Compound & Symmetry & Case & Theory & Remark & Result \\
\hline
ZrSi2 & Cmcm & off-center W on Si's site, the 4c Si site whose nearest neighbor is Si at 2.39 Å & DFT (r2SCAN) & not checked against measurements & ΔE_f relative to the most stable W site (Zr-rich limit set by E_f = 0 for a native defect) 0.00 eV; ΔE_f relative to the most stable W site (Si-rich limit set by E_f = 0 for a native defect) 3.81 eV; defect formation energy relative to the lowest-energy W site, with chemical potentials halfway between their extremes 1.46 eV \\
RuSi & Pm-3m & W on Ru's site & RPBE & not checked against measurements & ΔE_f relative to the most stable W site (Ru-rich limit set by E_f = 0 for a native defect) 0.00 eV; ΔE_f relative to the most stable W site (Si-rich limit set by E_f = 0 for a native defect) 0.00 eV; defect formation energy relative to the lowest-energy W site, with chemical potentials halfway between their extremes 0.00 eV \\
intermetallic CuAl & C2/m & W at the Cu position (W_Cu), the 4i Cu site whose nearest neighbor is Al at 2.38 Å, cell with β = 125° & RPBE & not checked against measurements & ΔE_f relative to the most stable W site (Cu-rich limit set by E_f = 0 for a native defect) 0.21 eV; ΔE_f relative to the most stable W site (Al-rich limit set by E_f = 0 for a native defect) 0.21 eV; defect formation energy relative to the lowest-energy W site, with chemical potentials halfway between their extremes 0.21 eV \\
TaSi2 & P6222 & W on Si's site & DFT (r2SCAN) & not checked against measurements & ΔE_f relative to the most stable W site (Ta-rich limit set by E_f = 0 for a native defect) 0.00 eV; ΔE_f relative to the most stable W site (Si-rich limit set by E_f = 0 for a native defect) 6.14 eV; defect formation energy relative to the lowest-energy W site, with chemical potentials halfway between their extremes 3.02 eV \\
intermetallic Ni2Al3 & P-3m1 & W at the Al position (W_Al), the 2d Al site & RPBE & not checked against measurements & ΔE_f relative to the most stable W site (Ni-rich limit set by E_f = 0 for a native defect) 0.77 eV; ΔE_f relative to the most stable W site (Al-rich limit set by E_f = 0 for a native defect) 1.37 eV; defect formation energy relative to the lowest-energy W site, with chemical potentials halfway between their extremes 1.07 eV \\